DFT results

Co2Cu5Al in Pmm2
functional: EAM (force field)
mean atomic volume: 12.2 Å3/atom

intermetallic Sc₃Rh₄Ga in R-3m, Pt_Rh (8-fold site), 1 in every 16 substituted
functional: r2SCAN
ΔE_sub: -0.02 eV

niobium carbide Nb₃C₂ in R-3c, (0001) slab, thickness t = 12.5 Å
functional: r2SCAN+SOC
surface energy per unit area: 3.34 J m⁻²

Be2Ge2PAs3 in C2
functional: r2SCAN+rVV10
mean atomic volume: 19.1 Å3/atom

intermetallic Ag₂Cu₃ in P4/mmm, (101) slab, thickness t = 8.3 Å
functional: r2SCAN
remark: doubtful
N(E) within ~0.2 eV of EF: 0.317 states/eV per atom

intermetallic Ti₂Mo in I4/mmm
functional: r2SCAN
lattice constant a: 3.212 Å
c-axis length: 9.553 Å

intermetallic La₃Rh₂PtSn₃ in P-62m
functional: PBEsol
E_f: -0.95 eV per atom

Cu₂SiO₃ in Cmc2₁, Ga_Si, 1 in every 6 substituted
functional: HLE16
total magnetic moment per cell: 1 Bohr magnetons
largest local magnetic moment (spin contribution): 0.103 Bohr magnetons